r²SCAN+rVV10 shifted to the HSE06 gap run on K2Ti2Se5 [C2/c, #15] finished: refractive index at 589 nm approximately along c* = 3.47, refractive index at 589 nm for light polarized along b = 3.56, refractive index at 589 nm in a direction 8° from the a axis = 4.78
r²SCAN+rVV10 shifted to the HSE06 gap run on C40H24F4N2O8Rh2 [P-1, #2] finished: real part of the refractive index at 589 nm with the electric field 35° off the b axis = 1.71, refractive index at 25° from [001] at a wavelength of 589 nm = 1.92, refractive index at 589 nm in a direction 3° from the a axis = 3.40
r²SCAN shifted to the HSE06 gap run on MgZn2TeO6 [C2/c] finished: refractive index along the a axis at 589 nm = 1.89, refractive index at 589 nm for light polarized along b = 1.89, refractive index at 589 nm normal to the ab plane = 1.90
r²SCAN shifted to the HSE06 gap run on Li3Ce2US6 [C2/m] finished: refractive index at 589 nm for light polarized along b = 2.04, refractive index along the a axis at 589 nm = 2.09, refractive index at 589 nm normal to the ab plane = 2.39
r²SCAN+U shifted to the HSE06 gap run on Mn9Fe4O24 [Cm, #8] finished: refractive index at 589 nm in a direction 24° from the a axis = 2.57, refractive index at 589 nm for light polarized along b = 2.59, refractive index at 11° from [001] at a wavelength of 589 nm = 2.62
r²SCAN shifted to the HSE06 gap run on CdTcO4Br [C2/m, #12] finished: refractive index at 589 nm for light polarized along b = 2.00, RI (589 nm, ⊥ bc plane) = 2.05, refractive index nc at 589 nm = 2.07
r²SCAN+rVV10 shifted to the HSE06 gap run on SmYNBr3 [C2/m, #12] finished: refractive index at 589 nm in a direction 21° from the a axis = 2.10, refractive index at 589 nm for light polarized along b = 2.14, refractive index at 52° from [001] at a wavelength of 589 nm = 2.17
r²SCAN shifted to the HSE06 gap run on Na3LiNp2O6 [P-1, #2] finished: refractive index at 589 nm in a direction 20° from the a axis = 1.80, real part of the refractive index at 589 nm with the electric field 7° off the b axis = 1.96, refractive index at 35° from [001] at a wavelength of 589 nm = 1.99
r²SCAN+U shifted to the HSE06 gap run on MgGaMoO4 [Imma, #74] finished: refractive index along the a axis at 589 nm = 2.22, refractive index at 589 nm for light polarized along b = 2.09, refractive index nc at 589 nm = 2.10
r²SCAN shifted to the HSE06 gap run on KGeON [Pca21] finished: refractive index along the a axis at 589 nm = 1.84, refractive index at 589 nm for light polarized along b = 1.84, refractive index nc at 589 nm = 1.86
r²SCAN+rVV10 shifted to the HSE06 gap run on C14H10F2N2 [P21/c, #14] finished: refractive index at 589 nm in a direction 33° from the a axis = 1.54, refractive index at 33° from [001] at a wavelength of 589 nm = 2.14, refractive index at 589 nm for light polarized along b = 2.55
r²SCAN shifted to the HSE06 gap run on Cu(O2)F [Pmn21, #31] finished: refractive index along the a axis at 589 nm = 2.55, refractive index at 589 nm for light polarized along b = 3.25, refractive index nc at 589 nm = 1.81
r²SCAN+rVV10 shifted to the HSE06 gap run on GeBr2 [P21/c, #14] finished: refractive index at 589 nm in a direction 8° from the a axis = 2.32, refractive index at 589 nm for light polarized along b = 2.38, refractive index at 589 nm approximately along c* = 2.49
r²SCAN+rVV10 shifted to the HSE06 gap run on Bi2MgS4 [R-3m, #166] finished: refractive index perpendicular to the c axis at 589 nm = 3.58, refractive index nc at 589 nm = 3.42
r²SCAN shifted to the HSE06 gap run on BaLaAlO4 [P212121, #19] finished: refractive index along the a axis at 589 nm = 1.91, refractive index at 589 nm for light polarized along b = 1.95, refractive index nc at 589 nm = 1.93
r²SCAN+rVV10 shifted to the HSE06 gap run on Tl2PbHfSe4 [C2/c] finished: refractive index at 589 nm approximately along c* = 3.66, refractive index at 589 nm for light polarized along b = 3.79, refractive index at 589 nm in a direction 9° from the a axis = 3.84
r²SCAN shifted to the HSE06 gap run on CaAg6F8 [R-3] finished: refractive index perpendicular to the c axis at 589 nm = 1.87, refractive index nc at 589 nm = 1.88
r²SCAN+rVV10 shifted to the HSE06 gap run on C18H28N2O2 [P-1, #2] finished: refractive index at 43° from [001] at a wavelength of 589 nm = 1.59, real part of the refractive index at 589 nm with the electric field 37° off the b axis = 1.77, refractive index at 589 nm in a direction 36° from the a axis = 1.79
r²SCAN+U shifted to the HSE06 gap run on Ca2MnVO7 [Cm, #8] finished: refractive index at 589 nm in a direction 19° from the a axis = 1.95, refractive index at 589 nm for light polarized along b = 2.04, refractive index at 31° from [001] at a wavelength of 589 nm = 2.07
r²SCAN shifted to the HSE06 gap run on Mg2Nb2O7 [C2/m, #12] finished: refractive index at 589 nm in a direction 32° from the a axis = 1.89, refractive index at 20° from [001] at a wavelength of 589 nm = 1.93, refractive index at 589 nm for light polarized along b = 1.98
r²SCAN+rVV10 shifted to the HSE06 gap run on CaSn3Te4 [I4/mmm, #139] finished: refractive index perpendicular to the c axis at 589 nm = 3.14, refractive index nc at 589 nm = 3.71
r²SCAN shifted to the HSE06 gap run on LiAcNpO5 [C2/c, #15] finished: refractive index at 10° from [001] at a wavelength of 589 nm = 1.95, refractive index at 589 nm for light polarized along b = 2.03, refractive index at 589 nm nearly normal to the bc plane = 2.08
r²SCAN shifted to the HSE06 gap run on Hf2Pd2AlBi [I-42d, #122] finished: refractive index perpendicular to the c axis at 589 nm = 4.99, refractive index nc at 589 nm = 5.49
r²SCAN+rVV10 shifted to the HSE06 gap run on ZrHSCl [R3m, #160] finished: refractive index perpendicular to the c axis at 589 nm = 2.84, refractive index nc at 589 nm = 2.45
r²SCAN+U+rVV10 shifted to the HSE06 gap run on C3H9Cl3MnN2O2 [Pca21, #29] finished: refractive index along the a axis at 589 nm = 1.66, refractive index at 589 nm for light polarized along b = 1.68, refractive index nc at 589 nm = 1.65
r²SCAN shifted to the HSE06 gap run on Sm2SCl4 [C2/c, #15] finished: refractive index at 589 nm for light polarized along b = 2.08, refractive index along the a axis at 589 nm = 2.11, refractive index at 589 nm normal to the ab plane = 2.15
r²SCAN+rVV10 shifted to the HSE06 gap run on CoSCl [C2/m] finished: RI (589 nm, ⊥ bc plane) = 2.58, refractive index nc at 589 nm = 3.21, refractive index at 589 nm for light polarized along b = 3.21
r²SCAN shifted to the HSE06 gap run on NaIn(PO4)F [C2/c] finished: refractive index at 22° from [001] at a wavelength of 589 nm = 1.60, refractive index at 589 nm in a direction 47° from the a axis = 1.62, refractive index at 589 nm for light polarized along b = 1.62
r²SCAN+rVV10 shifted to the HSE06 gap run on Cs3Ho2YS6 [C2/m, #12] finished: refractive index at 589 nm normal to the ab plane = 2.23, refractive index along the a axis at 589 nm = 2.29, refractive index at 589 nm for light polarized along b = 2.29
r²SCAN+rVV10 shifted to the HSE06 gap run on Bi(HSeO3)(SeO3) [Cmc21, #36] finished: refractive index along the a axis at 589 nm = 1.98, refractive index at 589 nm for light polarized along b = 1.84, refractive index nc at 589 nm = 1.89
r²SCAN+rVV10 shifted to the HSE06 gap run on (H3S)(BF4) [P-1, #2] finished: refractive index at 589 nm in a direction 14° from the a axis = 1.46, real part of the refractive index at 589 nm with the electric field 7° off the b axis = 1.48, refractive index at 589 nm approximately along c* = 1.51
r²SCAN+rVV10 shifted to the HSE06 gap run on C14H9O10S2Yb [P-1, #2] finished: refractive index at 589 nm in a direction 29° from the a axis = 1.56, real part of the refractive index at 589 nm with the electric field 4° off the b axis = 1.87, refractive index at 31° from [001] at a wavelength of 589 nm = 1.89